Computed values

We ran r2SCAN+U on sodium tungsten fluoride (Na2WF6) (P42/mnm, #136) and found that its electron density-of-states effective mass is 15 m_e, its N_c at 300 K is 1.5e+21 cm^-3, its spacing of the two lowest conduction bands in the spin channel of the CBM is 0.00 eV, its ΔE from CBM to opposite-spin CBM is 0.97 eV, its effective mass of a hole (m*_h) is 17 m_e and its hole DOS effective mass is 6.9 m_e.